Computed values

rutile SnO2 in P42/mnm, Re on Sn's site, in its lowest form at each charge
functional: r²SCAN
remark: the supercell may bias an open shell's anisotropy; not checked against measurements
algebraically smallest eigenvalue of P_ij, the elastic dipole tensor, in the 0 charge state (positive if the crystal expands): -2.6 eV
second-largest principal component of the elastic dipole tensor for charge state 0 (positive if the defect expands the lattice): -2.4 eV
elastic dipole tensor, max. principal value (q = 0, > 0 for expansion): -1.7 eV

alpha-alumina in No. 167, nickel interstitial (Ni_i), spin magnetic moments of 1 and 2 μB in charge states +3 and +2, respectively
functional: r²SCAN
remark: from an extrapolated curve; such values missed their lab check
E(q = +3, R_eq of q = +2) − E(q = +3, R_eq of q = +3): 1.16 eV
Huang–Rhys factor for lattice relaxation after the charge-state change +2 → +3, evaluated in charge state +3: 16

amorphous InGaZnO_x (In/Ga/Zn molar ratio 1/3/2), O atom (bonded to 2 Ga and 2 Zn; 3.09 Å from the defect) at interstitial H (charge -1; as H on metal; nearest metals Zn at 1.7 Å, Zn at 1.7 Å, Ga at 2.6 Å, Ga at 3.0 Å and Zn at 3.6 Å)
functional: HSE06 on r2SCAN geometries
remark: such values missed their lab check; a learned potential made the glass; usually not the lowest form at this charge; the sign means little, as η is near 1
electric quadrupole coupling constant C_Q of the O-17 nucleus: -3.35 MHz

cleavage of Si-O in Si(OH)3-OC2H5 (cluster model for deposited SiO2) by HF, in water, associative pathway, 3 additional explicit waters, etchant concentration 1 mol/L
functional: LC-ωPBE-D3(BJ)/SMD//B3LYP-D4
remark: this method missed its lab check; in ωB97M-V/SMD it lies below a neighboring minimum, so is no barrier from that side
Gibbs free energy of TS2 (2 H transfers) relative to the separated reactants at 25 °C: 48.6 kJ mol⁻¹

substitutional Cl on the O site in amorphous Ga-Zn-O (Ga:Zn = 2:1), on a host O site, original nearest neighbours Ga (1.85 Å), Ga (2.03 Å), Zn (2.12 Å) and Zn (2.15 Å)
functional: r²SCAN
remark: a learned potential made the glass; not checked against measurements; one site in one model
Fermi level, counted upwards from the conduction band minimum, at which the ion takes two electrons and parts into a neutral O vacancy and a distant ion (charge +1): 0.63 eV

α-cristobalite SiO2(101) with 4.9 OCH3 per nm², C atom (in C2H6Al; bonded to 3 H and Al; one of 2 alike) of reacted AlMe3 (split into C2H6Al (on O) and C2H6 (with CH3 from the slab, with no bond to the surface)), coverage 0.61 per nm²
functional: r2SCAN on r2SCAN+rVV10 geometries
remark: other products may be lower
Bader charge on C in the ground state: -0.65 e
net Bader charge of the core-ionized carbon atom, core-hole charge included: -1.36 e
increase in the adsorbate's Bader electron population with the core hole (an overestimate of the charge transfer): 0.15
CLS_max − CLS_min for C 1s over like atoms (initial state): 0.08 eV

orthorhombic TiSi2 (titanium disilicide) in No. 63, dissolved Os, rich limits from the elemental reference phases or the onset of spontaneous vacancy formation, neglecting secondary compound phases
functional: r²SCAN
remark: this method missed its lab check; this route is in doubt
Q (V_Ti mechanism, equilibrium, Ti-rich, from the most stable site): 9.61 eV
equilibrium activation energy Q for diffusion via Ti vacancies in the Si-rich limit, measured from its lowest-energy site: 6.08 eV

aqueous conversion of [Ce(C2F3O2)(H2O)8]²⁺ (tricapped trigonal prismatic, doublet, ligand bound by 1 carboxyl O) to [Ce(C2F3O2)(H2O)6]²⁺ (square antiprismatic, doublet, ligand bound by 2 carboxyl O), balanced by liquid water; ligand, in any protonation state: trifluoroacetate
functional: LC-ωPBE-D3(BJ)/SMD//B3LYP-D4 with no outer waters
remark: not checked against measurements
standard Gibbs energy change (ΔG°, 25 °C): -4.7 kJ mol⁻¹

Al(111)-supported Nb6 cluster, most stable cluster geometry obtained, surface reaction not included
functional: r2SCAN+rVV10
remark: this method missed its lab check; a larger cell may hold a lower, longer shape; rests on an intact structure that is metastable against reacting with the surface
energy gain per atom on clustering of isolated adatoms (positive if clustering is favorable): 1.59 eV
energy to remove one atom from the cluster as an isolated adatom: 1.86 eV
energy per atom relative to the bulk metal: 1.52 eV
cluster binding energy per atom with respect to atoms in vacuum (> 0 if bound): 5.24 eV
splitting energy into 4-atom + 2-atom adsorbed clusters: 1.63 eV
splitting energy into 3-atom + 3-atom adsorbed clusters: 1.09 eV

BaTiO3-based perovskite alloy with 2 Na on the Ba sublattice and 2 Ta on the Ti sublattice per 8 formula units, one quasirandom supercell, relaxed to zero stress, Cm, pseudocubic axes chosen so that a ≤ b ≤ c
functional: GGA-PBEsol
remark: not checked against measurements; includes local shifts around the defects
average Ti polar off-centering along a: 0.079 angstrom
average b-axis polar displacement of titanium atoms: 0.079 angstrom
c component of the average Ti polar displacement: 0.145 angstrom

the reaction CH3CH(CH3)OH* → CH3CH(CH2)OH* + H* on Pt(111)
functional: RPBE//rev-vdW-DF2
E_TS − E(gas-phase reactant): 1.19 eV

first TS of aqueous ClO⁻-mediated Si-Ge bond oxidation in the SiGe model cluster SiH(GeH3)2-GeH3, 3 further explicit waters, etchant at 1 mol/L, multistep oxidation; at this point: Si-O forms
functional: B3LYP-D4/C-PCM
internuclear distance of the scissile Si–Ge bond to the leaving group: 2.388 angstrom
imaginary frequency (absolute value): 82 cm⁻¹
length of the forming Si–O bond: 2.227 angstrom
angle of the bond being formed to the leaving-group bond: 89 degrees

an isolated pair of neutral Ta and Pb atoms, lowest electronic state found, relative to the separate atoms
functional: scalar-relativistic CCSD(T)
remark: not checked against measurements; lacks spin-orbit coupling, which matters here
interaction energy at a separation of 1.2 Å: 144.7 eV
interaction energy at a separation of 1.3 Å: 95.79 eV
interaction energy at a separation of 1.4 Å: 63.64 eV
interaction energy at a separation of 1.5 Å: 42.27 eV
interaction energy at a separation of 1.8 Å: 11.19 eV
interaction energy at a separation of 2 Å: 3.370 eV

a single Si adatom on monolayer 1T-HfSe2
functional: rev-vdW-DF2
remark: the same calculation in r2SCAN+rVV10 missed its lab check on barriers
E_d (hopping, easiest direction): 0.553 eV

amorphous Ga-Zn-O with Ga:Zn = 5:1, Ga atom (bonded to 4 O; 2.50 Å from the defect) at an O vacancy holding two H (charge 0; as two H on metals; the missing O was bonded to 3 Ga; nearest metals Ga at 1.7 Å, Ga at 1.9 Å, Ga at 2.0 Å, Ga at 3.2 Å and Zn at 3.2 Å)
functional: LAK on r2SCAN geometries
remark: such values missed their lab check; a learned potential made the glass; includes a lasting rearrangement of the glass
gallium-71 quadrupolar coupling C_Q: 16.5 MHz

bare Cu(100) surface, Si atom (in ClH2Si; bonded to 2 H and Cl, and to 2 Cu of the surface) of reacted SiH2Cl2 (split into ClH2Si (on Cu) and Cl (on Cu)), surface coverage 0.99 nm⁻²
functional: RPBE ΔSCF on r2SCAN+rVV10 geometries
remark: its lab check passed, but had no case like this; other products may be lower
E_B(Si 2p3/2) (E_F = 0, calibrated to one experimental line): 100.41 eV

hexagonal V2AlC (vanadium aluminum carbide) in No. 194, vacancy-mediated migration of beryllium, substitutional on the Al site, paired with V_Al
functional: PBEsol on r2SCAN geometries
remark: the same calculation in r2SCAN missed its lab check; diffusion in real samples may be far faster
E_a for diffusion, equilibrium c_v, vs. bulk Al: 3.85 eV

hydroxylated monoclinic HfO2(001) (bridging OH density 7.6 nm⁻²), band of the bend of OH bonded to two Hf (the highest in wavenumber of 3 such; one mode per cell) at the reacting site before the step O-H* + O-HfCl3* → (O)2HfCl2* + HCl (earlier: HfCl4 binds at O-H and loses Cl as HCl; one surface proton had also moved), A_cell = 1.1 nm²
functional: r2SCAN+rVV10
remark: such values missed their lab check in r2SCAN+rVV10
harmonic frequency: 1127 cm⁻¹
harmonic frequency ω of the deuterated analog (D for H): 814 cm⁻¹

cation-anion co-doped m-Hf0.5Zr0.5O2 (P21/c), Ga on 3.12% of cation sites, F on 1.56% of anion sites, stress-free, Zr16Hf15GaO63F SQS supercell, one configuration
functional: r2SCAN+rVV10
mean static dielectric constant at fixed strain: 18.3
lowest principal low-frequency permittivity at constant strain, electronic plus ionic: 15.1
intermediate principal static κ at fixed strain: 19.3
largest eigenvalue of the static dielectric tensor at fixed strain: 20.5

transition state of the gas-phase ligand exchange NiH(tmeda)Cl + BH3 → NiH2(tmeda) + BH2Cl, singlet path; tmeda: tetramethylethylenediamine
functional: ωB97X-D3(BJ)
length of the forming B–Cl bond: 2.93 angstrom
Mayer bond order between the bond-forming B and Cl atoms: 0.15

Zr(MeCp)2(CH3) adsorbed on Si-terminated ZrSi2(021) (axes c < a < b)
functional: r2SCAN+rVV10//rev-vdW-DF2
remark: the same calculation in rev-vdW-DF2 missed its lab check
formation energy referenced to solid Zr and gas-phase CH4 and H2: 10.94 eV

gaseous Nb(CF3)Cl4⁻, doublet, anion of: tetrachloro(trifluoromethyl)niobium
functional: ωB97X-D3(BJ)
Hirshfeld partial charge on niobium: 0.57 e
CF3 Hirshfeld charge: -0.46 e
least positive Hirshfeld partial charge among the chlorine atoms: -0.38 e
highest q_Hirshfeld among the Cl atoms: -0.23 e
Hirshfeld spin density on Nb: 0.81
Hirshfeld ρ_spin(CF3): 0.03

HfSiO4 in I41/amd, Al on Si's site next to interstitial H, charge 0, atom: Al with 4 O at 1.70 to 1.80 Å, part of the defect
functional: HSE06 ΔSCF on r2SCAN geometries
remark: such values missed their lab check, which had only other elements
Al 2p binding energy minus that of aluminum substituting for silicon in charge state -1: 0.87 eV

a Si dangling bond (backed by two O and one Si) near the interface of SiO2 on Si(110), 1.4 Å into the amorphous SiO2 from interface 1, total charge 0, reaction: Si-H + NH3 → Si-NH2 + H2
functional: r2SCAN+rVV10 + transition-state theory with a kT/h prefactor
remark: one path at one site in one model; an end point may not be fully relaxed; more than one step, with one saddle converged; not checked against measurements
log10 of the backward rate constant in s⁻¹, including ZPE correction, at 125 °C: -13.8
log10 of the backward rate constant in s⁻¹, including ZPE correction, at 400 °C: -2.7

the gas-phase protolysis BCl(OCH3)2 + CH3OH → B(OCH3)3 + HCl
functional: PBE0-D3(BJ)//ωB97X-D3(BJ)
remark: the same calculation in ωB97M-V missed its lab check on activation energies
Δ‡H at 298 K (singlet PES, referenced to separated reactants): 21.1 kJ mol⁻¹

zinc-blende ZnS in No. 216, lithium–vacancy defect pair (LiZn–VZn), at the global minimum of its migration energy profile
functional: r²SCAN
remark: the pair may not be bound; an unsure charge correction; not checked against measurements
trace of the relaxation volume tensor for q = -3, E_F at the VBM: -6.8 Å³
relaxation volume at charge -3, Fermi level at the bottom of the conduction band: -34.9 Å³

the aqueous cleavage of the Si-O bond of Si(OH)3-OH by water (helped by F⁻), 3 further explicit waters, etchant at 1 mol/L, associative path
functional: ωB97M-V/SMD//B3LYP-D4
remark: this method missed its lab check; the change with temperature is unreliable
Gibbs free energy of activation ΔG‡ at 80 °C for the greatest climb from the reactants or any previously reached minimum: 94.6 kJ mol⁻¹
per-bond log10 TST rate (rate in s⁻¹) for 1 M etchant at T = 80 °C: -1.1

polar orthorhombic (Pca21) Hf0.5Zr0.5O2 with Zn on 3.12% of the cation sites and compensating vacancies on 1.56% of the O sites, (111) film at +2% biaxial strain, one quasi-random Zr16Hf15ZnO63 cell, single domain, axis 1 the long one and 3 along the polarization as counted from fluorite
functional: r²SCAN
remark: not checked against measurements
elastic stiffness coefficient c44 (Voigt notation): 75 GPa
elastic stiffness coefficient c55 (Voigt notation): 55 GPa
elastic stiffness coefficient c66 (Voigt notation): 94 GPa

am-Ga2O3, O atom (bonded to 3 Ga; 2.84 Å from the defect) at interstitial H (charge -1; as H on metal; nearest metals Ga at 1.5 Å, Ga at 2.6 Å, Ga at 3.4 Å, Ga at 3.4 Å and Ga at 3.5 Å)
functional: LAK on r2SCAN geometries
remark: such values missed their lab check; a learned potential made the glass; usually not the lowest form at this charge
electric quadrupole coupling constant C_Q of the O-17 nucleus: 4.67 MHz

O/Cl-Ge(111) (one Cl atop every surface Ge, 7.2 O per nm²), A = 1.25 nm² per surface cell
functional: r2SCAN+rVV10
remark: a rebuilt layer, which a real surface needn't reach; this method missed its lab check on level shifts
E_VBM − E_vac for the upper half of the slab: -6.56 eV
lowest unoccupied eigenvalue of the upper half of the slab, aligned to the vacuum level: -5.00 eV

InN (indium nitride), manganese substitutional on indium (MnIn), chemical potentials referenced to the elemental phases
functional: r2SCAN with HSE06 band edges
remark: an unsure finite-size correction; not checked against measurements
formation energy ΔE_f with the Fermi level at the center of the bandgap: -1.28 eV
equilibrium charge state for a mid-gap Fermi level: 2 e

tetragonal Os2Al3 in No. 139, free-standing 2.12 nm thick (001) film, 15 atomic layers thick, terminated on each side by Al 1.26 Å above the next Os plane before relaxation, current in the [110] direction at 300 K
functional: RPBE on rescaled r2SCAN geometries
remark: not checked against measurements
ballistic-limit G/W: 14.3 G₀/nm
ballistic conductance per unit cross-sectional area: 0.516 ×10¹⁵ S/m²
per-area ballistic conductance ratio (G/A)/(G/A)_bulk: 0.927
relative conductivity σ/σ_bulk (constant-τ approximation, same τ for both): 1.04